Simulation summary

[optB88-vdW//r²SCAN+rVV10] hydroxyl-covered (-111) face of monoclinic-phase HfO2 with 2.3 singly coordinated and 2.3 bridging OH species per nm², reaction Ru(tmm)(CO)3 → RuC7H6O3* (in which the surface's O-H bond parts; Ru(tmm)(CO)3 = tricarbonyl(trimethylenemethane)ruthenium), 1.31 nm² periodic slab model (remark: not checked against measurements): reaction energy from the separated reactants to the adsorbed products = -0.81 eV
[r²SCAN+rVV10] clean (100)-oriented TiN surface, reaction [C4H7O]* + Mo(CO)6 → [C4H7O]Mo(CO)5* + CO at a full inhibitor layer of butanal (bound by butanal → C4H7O* + ½ H2; 5.6 per nm²), 1.78 nm² periodic slab model (remark: not checked against measurements): reaction energy from the separated reactants to the adsorbed products = 1.68 eV
[HSE06-D3(BJ)//r²SCAN+rVV10] α-cristobalite SiO2(101) surface with 4.9 OCH3 groups per nm², reaction Mo(CO)6 → Mo(CO)5* + CO, 1.63 nm² periodic slab model (remark: not checked against measurements): reaction energy from the separated reactants to the adsorbed products = 0.62 eV, overall energy change of reaction from isolated reactants to isolated products = 0.69 eV, desorption energy of the gaseous by-product = 0.07 eV